Calculations on Cu7GaAl4 (C2/m, no. 12) with r2SCAN yield a volume of 13.7 Å^3/atom.

With r2SCAN+rVV10, we obtain for TlAs (P4/nmm, no. 129) a formation enthalpy of 0.26 eV atom⁻¹.